Calculated properties

rhombohedral AlGa2InSb4 (R3m) by rev-vdW-DF2 (remark: doubtful: it includes the strain energy of another functional's geometry) → energy of formation -0.10 eV per atom
tetragonal Mo3Ge (P4/mmm) by optPBE-vdW → energy of formation 0.15 eV per atom [measured: Mo3Ge (Pm-3n): formation enthalpy = -21 kJ/mol]
MgPt3Ag2 (P-3m1) by MS0 → energy of formation -0.16 eV per atom
HfSn2GeO8 (Cmm2) by LDA → energy of formation -2.44 eV per atom
rhombohedral ordered Mg0.6Hg0.4Te (R3m) by HSE06 → energy of formation -0.73 eV per atom
B20 AlPd by r2SCAN → energy of formation -0.93 eV per atom [measured: AlPd (phase not stated): formation enthalpy = -39 kcal/mol (298 K)]
orthorhombic Rh2NiScB2 (Cccm) by r2SCAN-L → energy of formation -0.57 eV per atom
tetragonal YSeF (P4/nmm) by RPA@r2SCAN → energy of formation -3.15 eV per atom